Calculated properties

| crystal | symmetry | method | result |
|---|---|---|---|
| Zn3HgS3Se | Pm | hybrid DFT (HSE06) | highest zone-centre vibration of the computed cell 309.6 cm⁻¹ |
| GaAlBSb3 | Imm2 | M06 | theoretical band gap 1.19 eV |